GGA-PBEsol run on TiC [P63/mmc] finished: energy of formation = -0.5 eV per atom [observed: TiC (Fm-3m): formation enthalpy = -0.9504 eV/atom (298 K)]
DFT-LDA run on Re4Fe2PdNi3 [P4mm] finished: net moment = 0.4 μB per atom
GGA-PBEsol run on W2N [P-31m] finished: volume = 12 Å³ per atom
r²SCAN+rVV10 run on Sc2PtCu2 [I4/mmm] finished: volume = 16 Å³ per atom
HSE run on C4H7BrINTe2 [Cc], +2% uniaxial strain along [001], other dimensions held (remark: doubtful: a control may not isolate what it is meant to, or may not be quite as described) finished: mean electron mass = 4.81 electron masses
SevenNet-0 (machine-learned potential) run on Tl2LiTiCl6 [P-3m1] finished: elastic constant C44 = 2.36 GPa, Poisson's ratio (Hill average) = 0.308, longitudinal speed of sound in a polycrystal = 2.040 km/s, transverse speed of sound in a polycrystal = 1.075 km/s, elastic Debye temperature = 118.4 K
r²SCAN run on Cu2InBi3 [Amm2] finished: volume = 25 Å³ per atom
HSE run on Y2ZnSi [P4/mmm] (remark: doubtful) finished: density of states within about 0.2 eV of the Fermi level = 0.303 states/eV per atom
GGA-PBEsol run on ordered Mg0.5Zn0.5O [C2/m], -1.5% biaxial strain in the (001) plane finished: energy relative to the unstrained cell = 5.072 meV/atom, mean in-plane stress, positive in tension = -5.507 GPa
HSE run on TiFeN [P4/nmm], spins 90° spiral finished: density of states within about 0.4 eV of the Fermi level = 0.256 states/eV per atom, largest spin moment on one atom = 2.682 μB
HSE run on Ba2Ag4Sn3Pb [P-4m2] (remark: doubtful: it includes the strain energy of another functional's geometry) finished: energy of formation = -0.4 eV per atom
GGA-PBEsol run on MnFeNi2 [Pmmm], +1.5% uniaxial strain along [001] (remark: not the ground state; doubtful) finished: uniaxial stress, positive in tension = 4.674 GPa
GGA-PBEsol run on NaLaCu2I6 [R-3] (remark: doubtful) finished: hole mass (harmonic mean over directions) = 1.048 m_e
GGA-PBEsol run on BaSn2Te3 [P-3m1], P-3m1 order with 33% unlike pairs finished: volume = 35 Å³ per atom
MACE-MPA-0 (machine-learned potential) run on Ni5Pt3 [I-4m2] finished: lowest optical phonon at the zone centre (negative if imaginary) = 90.05 cm⁻¹
r²SCAN run on Mg7S2Se2Te3 [R3m], -2.25% biaxial strain in the (11-20) plane finished: volume = 27 Å³ per atom
rev-vdW-DF2 run on ZrTeSe2 [Pm] finished: energy of formation = -0.9 eV per atom
r²SCAN run on PbCdSe2 [P3m1] finished: energy of formation = -0.6 eV per atom
PBEsol+DMFT run on MnAl2 [P4/mmm] finished: largest lasting moment of a d shell in the paramagnet = 1.287 μB, largest instantaneous moment of a d shell = 2.269 μB, mass enhancement of the quasiparticles = 2.827
r²SCAN run on SrN6 [P21/m], +1.5% uniaxial strain along [100], other dimensions held finished: onset of strong absorption (10 per μm) = 4.752 eV, reflectance at 589 nm = 11.55 %, refractive index at 589 nm = 2.029, extinction coefficient at 589 nm = 0.000, refractive index at 193 nm = 1.026, extinction coefficient at 193 nm = 2.526
HSE run on Mn4C2PSe [P-6m2] (remark: doubtful) finished: bulk modulus = 98 GPa
SOGGA run on TlPtBiO6 [P312] finished: density of states within about 0.2 eV of the Fermi level = 0.182 states/eV per atom
SevenNet-l3i5 (machine-learned potential) run on BaZn2O3 [Immm] finished: shear modulus (Hill average) = 45.70 GPa, Young's modulus (Hill average) = 120.2 GPa, Poisson's ratio (Hill average) = 0.315, longitudinal speed of sound in a polycrystal = 5.197 km/s, transverse speed of sound in a polycrystal = 2.699 km/s, elastic Debye temperature = 373.6 K
GW (G₀W₀@PBEsol) run on SnGeSe2 [Pmn21], +1% uniaxial strain along [100], other dimensions held finished: calculated smallest direct gap = 1.218 eV